DFT results

CsNaLu2Te4 (space group Cmcm), (001) surface by r2SCAN+rVV10 (remark: about 0.7 eV more on a face of like energy) -> EA (semi-local DFT) 2.26 eV, VBM depth below vacuum (semi-local functional) 3.69 eV
monoclinic Ge2HoNaTe4 (21-3) surface (space group Pm) by r2SCAN+rVV10 (remark: from the mean of two faces 1.1 eV apart; a learned potential puts a cut that couldn't be used 0.08 J/m² lower; 4f levels left out) -> EA (semi-local DFT) 3.53 eV, VBM depth below vacuum (semi-local functional) 4.50 eV
wurtzite silver iodide (11-20) surface by r2SCAN+rVV10 -> EA (semi-local DFT) 4.12 eV, VBM depth below vacuum (semi-local functional) 5.91 eV
CsLiO (space group P21/c), (100) surface by r2SCAN+rVV10 -> EA (semi-local DFT) -1.04 eV, VBM depth below vacuum (semi-local functional) 2.11 eV
orthorhombic actinium gallium nitride (Ac2GaN3) (space group Pnma), (013) facet by r2SCAN+rVV10 -> EA (semi-local DFT) 2.13 eV, VBM depth below vacuum (semi-local functional) 3.12 eV
triclinic HoO4Sb (001) surface (space group P-1) by r2SCAN+rVV10 (remark: 4f levels left out) -> EA (semi-local DFT) 2.83 eV, VBM depth below vacuum (semi-local functional) 6.12 eV
wurtzite GeC (space group P63mc), (10-10) surface by r2SCAN+rVV10 -> EA (semi-local DFT) 2.62 eV, VBM depth below vacuum (semi-local functional) 5.29 eV
monoclinic Ni3O15Se4 (100) surface (space group C2/m) by r2SCAN+U+rVV10 -> EA (semi-local DFT) 6.05 eV, VBM depth below vacuum (semi-local functional) 9.00 eV
monoclinic lanthanum neodymium oxide (La4Nd2O9) (space group C2/m), (31-1) facet by r²SCAN (remark: about 0.9 eV more on a face of like energy; 4f levels left out) -> EA (semi-local DFT) 1.04 eV, VBM depth below vacuum (semi-local functional) 5.25 eV
orthorhombic NbP2S8 (001) surface (space group Cmce) by r2SCAN+rVV10 -> EA (semi-local DFT) 4.06 eV, VBM depth below vacuum (semi-local functional) 5.61 eV
rhombohedral BBaNO (11-20) surface (space group R3c) by r²SCAN (remark: a learned potential puts a cut that couldn't be used 0.09 J/m² lower) -> EA (semi-local DFT) -1.03 eV, VBM depth below vacuum (semi-local functional) 2.23 eV
C (space group Immm), (101) surface by r2SCAN+rVV10 -> EA (semi-local DFT) 4.47 eV, VBM depth below vacuum (semi-local functional) 5.40 eV [expt.: C (diamond, Fd-3m): electron affinity -1.3 eV (single crystal, hydrogen-terminated surface, not bare); C60 (fullerite, Fm-3m): ionisation energy 6.2 eV (UPS)]
orthorhombic nickel manganese fluoride (NiMnF8) (space group Pmmn), (001) facet by r2SCAN+rVV10 -> EA (semi-local DFT) 9.00 eV, VBM depth below vacuum (semi-local functional) 10.11 eV
BiNb3O9 (space group P21/m), (10-1) surface by r²SCAN (remark: about 0.7 eV more on a face of like energy; the crystal distorts in a learned potential) -> EA (semi-local DFT) 3.91 eV, VBM depth below vacuum (semi-local functional) 6.53 eV
trigonal C4FSi4 (0001) surface (space group P-3m1) by r2SCAN+rVV10 -> EA (semi-local DFT) 6.23 eV, VBM depth below vacuum (semi-local functional) 7.28 eV
Pb2UO5 (space group P21/c), (001) surface by r2SCAN+rVV10 (remark: a learned potential puts a cut that couldn't be used 0.14 J/m² lower) -> EA (semi-local DFT) 2.92 eV, VBM depth below vacuum (semi-local functional) 4.80 eV